Simulation summary

According to OFR2, ZnPt5 (P4/mmm, No. 123) has a mean atomic volume of 14.8 Å^3/atom.